Crystal & Symmetry & Method & Remark & Energy relative to the P3221 structure [meV/atom] \\
\hline
HgS & P63/mmc & DFT-LDA & doubtful: it includes the strain energy of another functional's geometry & 179.1 \\